DFT results

R-3c ZnCO3(10-14) on P21/c La2SiO5(10-1) / r2SCAN+rVV10 / work of separation: 1.07 J/m2 / shortest nearest-neighbour distance across the interface: 1.89 Å / interface dipole potential step ΔV: 0.913 eV